1. CaLa4Zn5 (P4/mmm), (101) surface, 10.8 Å film: r2SCAN+rVV10 vacuum work function 3.2 eV
2. Hf₃Rh₂Al₃ (P6̄2m, #189), In_{Al}, site fraction 1/9: HSE06 DOS within ~0.4 eV of EF 0.370 states/eV per atom